First-principles data

With HISS, we obtain for the point defect Ta_Si in beta-silicon nitride (net spin 1 μB at charge 0 and 0 μB at charge -1) (remark: the spin is unsure; a lower electronic state was found; such values missed their lab check) an emission width at 0 K (electron capture at charge 0) of 0.50 eV and an emission width at 0 K (hole capture at charge -1) of 0.62 eV. Calculations on the point defect Hg_Zr in monoclinic zirconia [P2_1/c, #14] (net spin 1 μB at charge -1 and 0 μB at charge -2) with DFT-HSE06 (remark: one charge is never the lowest (negative U); such values missed their lab check) yield an emission width at 0 K (electron capture at charge -1) of 0.49 eV. With DFT-HSE06, we obtain for Co on Hf's site in monoclinic HfO2 [P21/c] (net spin 4 μB at charge -1 and 3 μB at charge -2) (remark: the host also self-traps holes; such values missed their lab check) an emission width at 0 K (hole capture at charge -2) of 0.51 eV. Calculations on the point defect Pt_Ga in IGZO [P2/m, #10] (with its cations ordered, net spin 1 μB at charge 0 and 0 μB at charge -1) with DD-r2SCAN (remark: such values missed their lab check) yield an emission width at 0 K (hole capture at charge -1) of 0.46 eV. Calculations on Sn on Si's site next to a vacancy of O in alpha-quartz SiO2 [P3221] (net spin 1 μB at charge -1 and 0 μB at charge -2) with DD-r2SCAN (remark: the same atoms are lower as another defect; such values missed their lab check) yield an emission width at 0 K (hole capture at charge -2) of 0.59 eV. Calculations on the point defect Ti_i in 4H-silicon carbide [P6_3mc, #186] (net spin 3 μB at charge +1 and 2 μB at charge 0) with HISS (remark: the spin is unsure; such values missed their lab check) yield an emission width at 0 K (hole capture at charge 0) of 0.37 eV. With DFT-HSE06, we obtain for the point defect Va_Si in zircon-type hafnium silicate (net spin 1 μB at charge -3 and 0 μB at charge -4, in a metastable form at charge -3) (remark: one charge is never the lowest (negative U); an unsure charge correction; such values missed their lab check) an emission width at 0 K (electron capture at charge -3) of 0.61 eV and an emission width at 0 K (hole capture at charge -4) of 0.44 eV. Calculations on the point defect Y_i in diamond cubic silicon (net spin 1 μB at charge +2 and 2 μB at charge +1) with HISS (remark: the spin is unsure; such values missed their lab check) yield an emission width at 0 K (electron capture at charge +2) of 0.09 eV and an emission width at 0 K (hole capture at charge +1) of 0.10 eV. Calculations on Y on Al's site next to a vacancy of Al in wurtzite AlN [P63mc] (net spin 1 μB at charge -2 and 0 μB at charge -3, in a metastable form at charge -2) with DFT-HSE06 (remark: such values missed their lab check) yield an emission width at 0 K (electron capture at charge -2) of 0.50 eV. With DD-r2SCAN, we obtain for a Va_O-Va_O pair in bixbyite indium oxide (net spin 1 μB at charge +3 and 0 μB at charge +2, in a metastable form at charge +3) (remark: one charge is never the lowest (negative U); the pair isn't bound at some charges; such values missed their lab check) an emission width at 0 K (electron capture at charge +3) of 0.36 eV. With DFT-r2SCAN, we obtain for a Va_Ge-F_i pair in zinc-blende SiGe [F-43m, #216] (an ordered alloy, net spin 0 μB at charge +1 and 1 μB at charge 0) (remark: the same atoms are lower as another defect; one charge is never the lowest (negative U); one charge would lose its carrier to a band; such values missed their lab check) an emission width at 0 K (electron capture at charge +1) of 0.09 eV. Calculations on Ge on N's site in wurtzite GaN [P63mc] (net spin 0 μB at charge +5 and 1 μB at charge +4, in a metastable form at charge +5) with HISS (remark: it has rearranged away from the named sites; the same atoms are lower as another defect; one charge is never the lowest (negative U); an unsure charge correction; such values missed their lab check) yield an emission width at 0 K (electron capture at charge +5) of 0.41 eV. With HISS, we obtain for the point defect Pt_Hf in HZO [Pc, #7] (net spin 1 μB at charge -1 and 0 μB at charge -2, in a metastable form at charge -1) (remark: such values missed their lab check) an emission width at 0 K (electron capture at charge -1) of 0.60 eV. Calculations on the point defect Va_O in hexagonal lanthanum oxide (on the O site with 6 La neighbours at a mean 2.73 Å, net spin 1 μB at charge +1 and 0 μB at charge 0) with DD-r2SCAN (remark: the host also self-traps holes; such values missed their lab check) yield an emission width at 0 K (hole capture at charge 0) of 0.40 eV. Calculations on the point defect Cr_Ge in α-germanium (net spin 2 μB at charge 0 and 3 μB at charge -1) with DFT-HSE06 (remark: may be a broken-symmetry spin state; such values missed their lab check) yield an emission width at 0 K (hole capture at charge -1) of 0.08 eV. With DFT-r2SCAN, we obtain for the point defect Os_Al in corundum (alumina) (net spin 1 μB at charge 0 and 0 μB at charge -1) (remark: such values missed their lab check) an emission width at 0 K (electron capture at charge 0) of 0.67 eV and an emission width at 0 K (hole capture at charge -1) of 0.70 eV.